First-principles data

[r2SCAN] amorphous-phase InGaZnO4, Zn atom (bonded to 4 O; 3.71 Å from the defect) at interstitial H (charge -1; as H on metal; nearest metals In at 1.9 Å, In at 2.0 Å, Zn at 3.3 Å, Zn at 3.3 Å and Ga at 3.3 Å) (remark: such values missed their lab check; a learned potential made the glass; usually not the lowest form at this charge): QCC C_Q for Zn-67 = -20.6 MHz, EFG tensor asymmetry = 0.83
[PBEsol] niobium (Nb), O interstitial migration, path: the lowest for long-range travel (remark: an unconfirmed saddle; this method missed its lab check): activation volume for migration (positive when the barrier increases with pressure) = 2.8 Å³
[ωB97M-V//ωB97X-D3(BJ)] gas-phase dissociation Mg(vinyl)Cl⁺ → Mg(vinyl) + Cl⁺ (remark: not checked against measurements): reaction energy for dissociation at 0 K = 8.94 eV
[r²SCAN+rVV10] suspended 6-cation-layer-thick TiO2 membrane cut parallel to the (112) plane of anatase (I41/amd), +2% in-plane biaxial strain, unpassivated (remark: not checked against measurements): γ_surf (mean of both faces, relative to the equally strained crystal) = 1.11 J/m², magnitude of the vacuum potential step across the slab = 0.00 eV
[r²SCAN on r²SCAN+rVV10 geometries] 4H-SiC(000-1) with a full monolayer of hydrogen atop the surface carbon atoms, surface C atom (bonded to H and 3 Si; level with the surface's top heavy atom; one of 12 alike): Bader atomic charge q(C) in the electronic ground state = -2.10 e, Bader atomic charge q(C) in the core-hole final state, hole charge counted = -2.03 e
[LAK on r²SCAN geometries] a-In–Ga–Zn–O with cation ratio In:Ga:Zn = 5:1:6, H atom (neighbours Zn at 1.66 Å (which has 3 O), In at 2.03 Å (4 O); nearest O at 2.59 and 2.62 Å) at interstitial H (charge -1; as H on metal; nearest metals Zn at 1.7 Å, In at 2.0 Å, In at 2.6 Å, Zn at 3.0 Å and Ga at 3.1 Å) (remark: such values missed their lab check, which had only other elements; a learned potential made the glass; usually not the lowest form at this charge): NQCC C_Q for ²H = 0.058 MHz, EFG tensor asymmetry = 0.36
[HSE06 ΔSCF on r²SCAN+rVV10 geometries] dried amorphous SiO2, with strained, exposed Si and 1.4 free OH per nm², C atom (in C2F3O2; bonded to 2 O and C) of reacted CF3COOH (split into C2F3O2 (on Si) and H (on O)), coverage 0.69 per nm² (remark: not checked against measurements; one small patch, and a learned potential made the glass; the surface is metastable, as it has a lower form; other products may be lower; less sure, as electrons probably drifted into a level that the hole pulls down): ΔEB(C 1s) relative to C coordinated by 2 O and one C in CF3COOH gas = -0.62 eV
[HSE06] interstitial H near the Si4O5N2/Si(001) interface, 0.5 Å inside a-Si4O5N2 from interface 1, Si coordination number 1 (q = +1) and 1 (q = -1) (remark: one site in one model; includes a wider rearrangement of the stack; not converged with the cell's size; this method missed its lab check; includes rebonding): mass-weighted displacement ΔQ between charge states +1 and -1 = 7.2 amu^½ Å
[ωB97X-D3(BJ)] gas-phase reaction CoCp(CO) + Si(NH2)4 → CoH(NHSi(NH2)3)Cp(CO), second reactant: a molecular model of an amino group; surface modeled: silicon nitride: Hirshfeld charge of Co in the first reactant = 0.15 e, H–N interatomic distance for the bond undergoing reaction in the second reactant = 1.01 Å, MBO of the reacting H–N bond in reactant 2 = 0.95
[optB88-vdW//rev-vdW-DF2] reaction CH2CHCHC* + O* → CHCHCHC* + OH* on the Ru(10-11) surface (remark: not checked against measurements): ΔE_rxn (species adsorbed separately) = 0.21 eV
[harmonic transition-state theory on rev-vdW-DF2] reaction MoH2(EtCp)2* → MoH2(cyclo[C(CHCH3)CHCHCHCH])(EtCp)* + H* on Mo(110) (remark: this method missed its lab check on barriers; it probably has a faster way to split): log₁₀ of the forward rate constant kf (s⁻¹) at 200 °C = 10.7, log₁₀ of the forward rate constant kf (s⁻¹) at 300 °C = 11.0, log₁₀ of the forward rate constant kf (s⁻¹) at 400 °C = 11.3, 300 °C reverse rate constant per site at unit coverages, log10(k/s⁻¹) = 4.0, log10 of the reactive sticking coefficient at 300 °C = 0.0
[rev-vdW-DF2//r²SCAN+rVV10] Cu(111) slab, initially bare, with H surface coverage of 4.6 atoms per square nanometre, surface area of 0.66 nm² per cell (remark: r2SCAN+rVV10 missed its lab check on level shifts): electronic work function = 5.04 eV, change in surface work function compared with the surface before modification = -0.02 eV